compound; symmetry; functional; result
Mn2Co5Ir13; P4/mmm, tetragonal; DFT-r2SCAN; "modulus of rigidity 167 GPa; Young's modulus E 419 GPa"
LiMgPtAl; F-43m, cubic; RPA on RPBE's orbitals, for r2SCAN's lowest face; surface formation energy calculated within the random-phase approximation (RPA) 1.12 J/m2